compound & space group & method & result \\
\hline
Ho3Ta5Os8 & Pm-3m & DFT-r2SCAN & calculated density 17.93 g cm⁻³; ΔE vs. competing phases 88 meV per atom; electronic DOS g(E_F) 0.33 per eV per atom \\
TlFeO₂ & #4 & r²SCAN+U & calculated density 6.78 g cm⁻³; ΔE vs. competing phases 51 meV per atom \\
CuBiSb₂ & #143 & r²SCAN+rVV10 & calculated density 7.89 g cm⁻³; ΔE vs. competing phases 22 meV per atom; cohesive energy per atom 3.05 eV per atom; electronic DOS g(E_F) 0.13 per eV per atom \\
Ga₂SiO₅ & #150 & DFT-r2SCAN & calculated density 4.40 g cm⁻³; ΔE vs. competing phases 25 meV per atom; cohesive energy per atom 5.48 eV per atom \\
CuMg₃SbF₅ & #4 & r²SCAN+rVV10 & calculated density 4.24 g cm⁻³; ΔE vs. competing phases 95 meV per atom; cohesive energy per atom 4.54 eV per atom; electronic DOS g(E_F) 0.09 per eV per atom \\
SrMg₃In & #129 & DFT-r2SCAN & calculated density 3.30 g cm⁻³; ΔE vs. competing phases -4 meV per atom; cohesive energy per atom 2.13 eV per atom; electronic DOS g(E_F) 0.29 per eV per atom \\
LaSi3As5 & P1 & r²SCAN+rVV10 & calculated density 4.62 g cm⁻³; ΔE vs. competing phases 113 meV per atom; cohesive energy per atom 4.16 eV per atom \\
Re₂TcO₇ & #119 & DFT-r2SCAN & calculated density 7.63 g cm⁻³; ΔE vs. competing phases 169 meV per atom; cohesive energy per atom 5.66 eV per atom; electronic DOS g(E_F) 0.28 per eV per atom \\
Mg₄Si & #129 & DFT-r2SCAN & calculated density 1.89 g cm⁻³; ΔE vs. competing phases 79 meV per atom; cohesive energy per atom 2.35 eV per atom; electronic DOS g(E_F) 0.29 per eV per atom \\
YCu₅S₄ & #9 & r²SCAN+rVV10 & calculated density 5.32 g cm⁻³; ΔE vs. competing phases 19 meV per atom; cohesive energy per atom 4.50 eV per atom \\
W₄Si₃ & #129 & DFT-r2SCAN & calculated density 13.60 g cm⁻³; ΔE vs. competing phases 7 meV per atom; cohesive energy per atom 6.75 eV per atom; electronic DOS g(E_F) 0.22 per eV per atom \\
LaTiSbS₆ & #26 & r²SCAN+rVV10 & calculated density 4.20 g cm⁻³; ΔE vs. competing phases 112 meV per atom; cohesive energy per atom 4.59 eV per atom \\
Sc₄Si₃ & #14 & DFT-r2SCAN & calculated density 3.28 g cm⁻³; ΔE vs. competing phases 35 meV per atom; cohesive energy per atom 5.10 eV per atom; electronic DOS g(E_F) 0.79 per eV per atom \\
SnGe2Sb & Imma & r²SCAN+rVV10 & calculated density 5.57 g cm⁻³; ΔE vs. competing phases 64 meV per atom; cohesive energy per atom 3.54 eV per atom; electronic DOS g(E_F) 0.03 per eV per atom \\
HfZrWAu & P4/nmm & DFT-r2SCAN & calculated density 14.17 g cm⁻³; ΔE vs. competing phases 122 meV per atom; cohesive energy per atom 6.12 eV per atom; electronic DOS g(E_F) 0.74 per eV per atom \\
MgAlNbWN4 & Pmma & DFT-r2SCAN & calculated density 8.35 g cm⁻³; ΔE vs. competing phases 37 meV per atom; cohesive energy per atom 6.10 eV per atom \\